Y4Zn3Al (10-10) surface (R-3m), 7.2 Å thin film; DFT (r2SCAN); average nearest-neighbour interatomic distance 2.975 Å; vertical distance between the film's topmost and bottommost nuclei 5.776 Å; minimum interatomic distance 2.871 Å
Mn5Co (10-10) surface (P-62m), 14.7 Å thin film; DFT (PBEsol); average nearest-neighbour interatomic distance 2.353 Å; vertical distance between the film's topmost and bottommost nuclei 13.21 Å; minimum interatomic distance 2.290 Å
MgNb2Ir3 (110) surface (P4/mmm), 8.3 Å thin film; DFT (r2SCAN); average nearest-neighbour interatomic distance 2.638 Å; vertical distance between the film's topmost and bottommost nuclei 6.907 Å; minimum interatomic distance 2.531 Å
TaMnCo2 (110) surface (Fm-3m), 8.3 Å thin film; DFT (r2SCAN); average nearest-neighbour interatomic distance 2.507 Å; vertical distance between the film's topmost and bottommost nuclei 6.393 Å; minimum interatomic distance 2.488 Å
LaPdSn2 (100) surface (Cmcm), 4.5 Å thin film; DFT (r2SCAN); average nearest-neighbour interatomic distance 2.805 Å; vertical distance between the film's topmost and bottommost nuclei 2.869 Å; minimum interatomic distance 2.695 Å
indium tantalate (100) surface (Cmmm), 6.8 Å thin film; hybrid DFT (HSE06); average nearest-neighbour interatomic distance 1.908 Å; vertical distance between the film's topmost and bottommost nuclei 6.796 Å; minimum interatomic distance 1.772 Å
BaRh2In, (10-10) slab, roughly 12 angstroms thick, using the ordered phase's crystallographic axes, outermost rhodium atoms replaced by iridium; DFT (PBEsol); average nearest-neighbour interatomic distance 2.656 Å; vertical distance between the top and bottom atoms 10.89 Å; separation between a replacement atom and the closest atom in the rest of the thin film 2.544 Å
zinc oxide (100) surface (Pnma), 14.2 Å thin film; hybrid DFT (HSE06); average nearest-neighbour interatomic distance 1.920 Å; vertical distance between the film's topmost and bottommost nuclei 12.15 Å; minimum interatomic distance 1.847 Å
ordered Mn2Ga0.5Al2.5 (100) surface (C2/m), 17.7 Å thin film; DFT (r2SCAN); average nearest-neighbour interatomic distance 2.555 Å; vertical distance between the film's topmost and bottommost nuclei 16.51 Å; minimum interatomic distance 2.507 Å
KAuCdS2 (P2/c), (010) surface, 21.4 Å film; hybrid DFT (HSE06); average nearest-neighbour interatomic distance 2.554 Å; vertical distance between the film's topmost and bottommost nuclei 20.88 Å; minimum interatomic distance 2.312 Å
FrPbCO3F (11-20) surface (P-6m2), 13.5 Å thin film; hybrid DFT (HSE06); average nearest-neighbour interatomic distance 1.880 Å; vertical distance between the film's topmost and bottommost nuclei 13.46 Å; minimum interatomic distance 1.251 Å
gadolinium nickelate (100) surface (Pnma), 8.2 Å thin film; DFT (PBEsol); average nearest-neighbour interatomic distance 1.960 Å; vertical distance between the film's topmost and bottommost nuclei 7.297 Å; minimum interatomic distance 1.821 Å